According to r²SCAN molecular dynamics, the recoil ejection of H2O from the surface of α-quartz SiO2(0001) with 9.7 geminal silanols per nm², then modified (added HF: 1.4 per nm²) (kick along the outward normal to the group H2O as a whole, which has no covalent bonds to the surface and whose H is outermost, 1.44 nm² cell at 0 K, one trajectory after a recoil of 0.7655 eV) (remark: may be off, as the trajectory didn't conserve energy well) has a largest slab-atom displacement at the moment the ejected H2O comes clear of 0.35 Å. According to DFT-r2SCAN, O vacancy close to the Si(001)/HfSiO4 interface (0.7 Å into the amorphous HfSiO4 from interface 2, the lower (001) face of Si against HfSiO4, at a site bonded to 2 Hf + 1 Si) (remark: one site in one model; not converged with the cell's size; a lower structure may be missing; the same calculation in HSE06 missed its lab check) has an effective correlation energy U_eff at charge state +1 of -0.24 eV. According to DD-r²SCAN, interstitial N in HfZrO4 (Pc) (net spin 0 μB at charge +5 and 1 μB at charge +4, in a metastable form at charge +4) (remark: one charge is never the lowest (negative U); an unsure charge correction; a lower structure may be missing; such values missed their lab check) has a ΔE_rel at q = +5, initial geometry q = +4 of 1.68 eV and a ΔE_rel at q = +4, initial geometry q = +5 of 4.35 eV. According to DFT-r2SCAN, Si_i diffusion in fluorite CaF2 (path: the lowest for long-range travel, charge 0) (remark: a rival form or path lies close; not checked against measurements) has a pressure derivative of the migration barrier, dE_m/dP of 0.4 Å^3, a lowest slope of migration energy vs. tensile biaxial strain in the (001) plane among hop orientations of -72 meV/%, a dE_m/dε for in-plane biaxial strain, (001) plane (ε > 0 in tension, max. over orientations) of 51 meV/%, a lowest (signed) strain coefficient of the migration energy among orientations, under uniaxial tension along [110] of -92 meV/% and a maximum strain derivative of the migration barrier over orientations, uniaxial stress along [110] (tensile strain positive) of 54 meV/%. At the transition-state theory on rev-vdW-DF2//r²SCAN+rVV10 level, the reaction O-H* + SiH3(NiPr2) → O-SiH3* + HNiPr2 (first ligand exchange) on hydroxylated α-Al2O3(0001), with 5.1 terminal OH and 5.1 bridging OH per nm² (1.37 nm² cell) (remark: r2SCAN+rVV10 missed its lab check on barriers) shows a lg(k/s⁻¹), adsorbed state → TS, at 100 °C of 4.1, a lg(k/s⁻¹), adsorbed state → TS, at 200 °C of 5.9, a lg(k/s⁻¹), adsorbed state → TS, at 300 °C of 7.1 and a lg(k/s⁻¹), adsorbed state → TS, at 400 °C of 7.9. According to DFT-r2SCAN, an Al-site vacancy paired with a Te dopant on an As site (V_Al–Te_As) in cubic AlAs (in its lowest form at each charge) (remark: the spin is unsure; not checked against measurements) has a P_min (q = 0), lowest principal value of the elastic dipole tensor P_ij (P > 0 for expansion) of -0.7 eV, a second-largest principal component of the elastic dipole tensor for charge state 0 (positive if the defect expands the lattice) of -0.5 eV and an elastic dipole tensor, max. principal value (q = 0, > 0 for expansion) of 3.6 eV. According to RPBE, a single Rh adatom on Pd(111) (remark: the same calculation in r2SCAN+rVV10 missed its lab check on barriers; the slab's magnetism may be an artefact) has an activation energy for adatom hopping along the easiest direction of 0.094 eV. At the r²SCAN + Landauer transport level, Ti at the Σ11 (332)[1-10] STGB in fcc Cu (substituting for Cu, 0.83 solute atoms per nm²) (remark: this method missed its lab check on pure metals' clean boundaries; may not be converged) shows an impurity-induced excess boundary resistance (resistance × area) of 0.102 fΩ m², a Sharvin-corrected specific resistance of 0.284 fΩ m², an average reflection probability R of 24.2 % and a Landauer conductance per unit cross-sectional area of 0.8503 ×10¹⁵ S/m². At the DFT-r2SCAN level, scandium nitride (ScN) (Fm-3m) (in tension along [111], other stresses relaxed) shows an ε_trans along [1-10] at ε_axial = +1% of -0.2 %, an ε_trans along [1-10] at ε_axial = +2.5% of -0.4 %, an ε_trans along [1-10] at ε_axial = +5% of -0.7 % and an ε_trans along [1-10] at ε_axial = +7.5% of -0.9 %. According to r²SCAN+rVV10, the reaction La-O + NH3 → La-NH2 + H-O of one molecule with one La-O bond in La2Si2O7 with an amorphous structure (at one 2.36 Å bond picked for a low transition state, with the attacked La bonded to 7 O, and the leaving O to 3 La at angles of 109° and 110° to the bond) (remark: a learned potential made the glass; other bonds change too; the attacked bond doesn't fully break) has a transition-state ΔZPE with respect to the free molecule and the bare glass of -0.02 eV and a ZPE correction to the reaction energy (from the gas-phase molecule and pristine glass) of 0.08 eV. At the HSE06 on r²SCAN geometries level, AlP (space group F-43m) doped with 7.6×10²⁰ cm⁻³ Cd occupying 3.12% of the Al sublattice (periodic array of neutral dopants, at the undoped r2SCAN lattice, no spin-orbit coupling) (remark: not checked against measurements) shows a valence band edge shift due to doping (lowest split component) of -0.376 eV, a spectral weight of the lowest sublevel of the split valence band edge of 21 %, a doping-induced shift of the second-lowest sublevel of the split valence band edge of 0.186 eV and a spectral weight (SW) of the second lowest of the levels split from the top of the valence band of 77 %. According to LDA on r²SCAN+rVV10 geometries, a wurtzite AlN(0001) capacitor with short-circuited Pt(111) electrodes (8 cation planes thick, fcc Pt strained to fit the film, abrupt single-domain model, with 1/3 N removed and 1/3 O added for each outermost cation at its top interface, polarized toward the top interface) (remark: the same calculation in HSE06 missed its lab check; an electrode reconstructed) has an electron SBH at the interface on the tail side of the polarization vector of 3.08 eV, a Schottky barrier for electrons Φ_Bn (P toward the contact) of 2.31 eV, a depth of the valence-band maximum below the electrode Fermi level (P away from the interface) of 1.21 eV and a hole barrier Φ_h at the interface with positive bound polarization charge of 1.98 eV. According to PBEsol on HSE06 geometries, a Ta dopant on a Hf site paired with a Sc dopant on a Hf site (Ta_Hf–Sc_Hf) in o-HfO2 (Pca21) (charge -1, spin 1/2, about C1 symmetry, nucleus: Hf with 7 O at 2.04 to 2.23 Å, 3.45 Å from the atom with the most spin) (remark: the electron may be partly the host's own) has a spin density integrated over the atom's Voronoi cell of 0.013 electrons. According to transition-state theory with Eckart tunneling on ωB97M-V//ωB97X-D3(BJ), the gas-phase oxidative addition Rh(Me-amd)(CO)2 + Cl2 → Rh(Me-amd)Cl2(CO)2 (Me-amd: N,N'-dimethylacetamidinate) (remark: this method missed its lab check on rates; spin-contaminated; may be far slower at low pressure) has a log₁₀[k_∞(100 °C)/(cm³ molec⁻¹ s⁻¹)] of -17.7, a log₁₀[k_∞(200 °C)/(cm³ molec⁻¹ s⁻¹)] of -16.8, a log₁₀[k_∞(300 °C)/(cm³ molec⁻¹ s⁻¹)] of -16.2 and a log₁₀[k_∞(400 °C)/(cm³ molec⁻¹ s⁻¹)] of -15.8. At the r²SCAN-D4/SMD//B3LYP-D4 level, H3PO4-mediated Sn–O bond scission in the SnO2 model cluster Sn(OH)3-OSn(OH)3 in water (no further explicit waters, etchant at 1 mol/L, a path on which the metal first binds the new group) (remark: this method missed its lab check; includes the metal's uptake of water; the metal may hold too few waters; forms with a further bridge, which can be much lower, were left out) shows a free energy of intermediate 3 with respect to the isolated reactants at 25 °C (bond not yet cleaved, metal bearing a new group other than water) of -36.9 kJ/mol and a ΔG of the product complex vs. separated reactants (25 °C) of -17.0 kJ/mol. At the DFT-HSE06 level, a Bi dopant on an Y site (Bi_Y) in cubic Y2O3 (on the Y site with 6 O neighbours at a mean 2.28 Å, net spin 0 μB at charge 0 and 1 μB at charge -1) (remark: one charge is never the lowest (negative U)) shows a configuration-coordinate difference ΔQ between the q = 0 and q = -1 equilibrium geometries of 4.73 amu^½ Å and a max. atomic displacement, 0/-1 of 0.29 Å.